DFT results

Q: What does DFT-r2SCAN give for HfRh6Sn (P4/mmm)?
A: The C11 is 326 GPa, the C12 is 183 GPa, the C13 is 185 GPa, the C33 is 318 GPa, the C44 is 144 GPa and the C66 is 142 GPa.

Q: What does DFT-r2SCAN give for La3ZrZn4 (P4/mmm, #123) (remark: metallic, and in good metals electrons carry most of the heat)?
A: The Pugh's ratio B/G is 2.63, the P-wave velocity VP is 3.60 km s⁻¹, the shear sound velocity is 1.81 km s⁻¹, the Debye velocity is 2.03 km s⁻¹, the Debye temp. is 209 K and the κph,min is 0.48 W/(m·K).

Q: What does DFT-r2SCAN give for Hf3NiCu2Al3 (P-62m, #189)?
A: The plasma frequency is 2.72 eV, the vF,rms is 3.37 ×10⁵ m/s, the ρλ is 24.3 ×10⁻¹⁶ Ω m², the plasma frequency along the direction where it is lowest is 1.77 eV, the maximum plasma frequency is 4.00 eV and the ρλ product along the best axis is 12.1 ×10⁻¹⁶ Ω m².

Task: estimate the DFT-r2SCAN result for Sc4Rh2PtAu (R-3m, #166).
Answer: n(Au 5d) per atom summed over filled states 9.6 and band center ε_5d − EF of occupied Au states -5.57 eV